Simulation summary

Rb2WClI2Br3 in Fmm2 was studied in r²SCAN, where its E_form equals -1.22 eV per atom.
Within r²SCAN+SOC, Y2Cu2GeSn in P3m1 (remark: doubtful: it includes the strain energy of another functional's geometry) is found to have an E_form of -0.70 eV per atom.
FrYO2 in P6_3/mmc was studied in r²SCAN, where its E_form equals -2.80 eV per atom.
Ti5W in Cmmm was studied in GGA-PBEsol, where its E_form equals 0.03 eV per atom.
Sr2Ni3 in Immm was studied in LDA (remark: doubtful: it includes the strain energy of another functional's geometry), where its E_form equals -0.01 eV per atom.
A nanosheet of ThBrCl in P2_1/m (1 layer) was studied in PET-MAD-S 1.6 (machine-learned potential) (remark: doubtful: it includes the strain energy of another functional's geometry), where its E_form equals -1.95 eV per atom.
ScBiSb2S3Te3 in Pm was studied in PET-OMAD-S+D3(BJ) (machine-learned potential), where its E_form equals -0.59 eV per atom.
Within MACE-MPA-0 (machine-learned potential), SnS2 in Fd-3m is found to have an E_form of -0.39 eV per atom. When SnS2 (hexagonal, P-3m1) is measured, the formation enthalpy is -153.6 kJ/mol (298.15 K).
SrPdNiAl5 in Imm2 was studied in GGA-PBEsol, where its E_form equals -0.56 eV per atom.
Hf5Zr2N2 in C2/m was studied in MS-PBEl (remark: doubtful: it includes the strain energy of another functional's geometry), where its E_form equals -0.75 eV per atom.
TaWMo2C4 in P3m1 was studied in vdW-DF3-opt2 (remark: doubtful: it includes the strain energy of another functional's geometry), where its E_form equals -0.25 eV per atom.
Zr3Ni2Si4 in C2/m was studied in HSE06 (remark: doubtful: it includes the strain energy of another functional's geometry), where its E_form equals -0.93 eV per atom.
TaIr2 in I41/amd was studied in OFR2 (remark: doubtful: it includes the strain energy of another functional's geometry), where its E_form equals -0.67 eV per atom.
Ti2MnSeS5 in Cm was studied in r²SCAN (remark: doubtful: it includes the strain energy of another functional's geometry), where its E_form equals -1.25 eV per atom.
Within r²SCAN+rVV10+SOC, FrSnAs in P6_3mc (remark: doubtful: it includes the strain energy of another functional's geometry) is found to have an E_form of -0.46 eV per atom.
Sr2Ir in Fm-3m was studied in HSE06 (remark: doubtful: it includes the strain energy of another functional's geometry), where its E_form equals -0.03 eV per atom.